DFT results

r2SCAN+rVV10 gives LiBiO4H2 (Pm, no. 6) a calculated band gap of 1.45 eV.
r2SCANh gives Lu2Te3 (R-3m) a formation energy from the elements of -1.55 eV atom⁻¹.
r2SCAN+rVV10 gives ordered Cd0.25Zn0.75P2 (C2, no. 5) a volumetric mass density of 3.79 g/cc, a formation energy with respect to competing phases of 7 meV atom⁻¹ and a cohesive energy per atom of 3.17 eV atom⁻¹.
r2SCAN meta-GGA gives Sc8B8N3Cl (R3m) a formation energy from the elements of -1.33 eV atom⁻¹.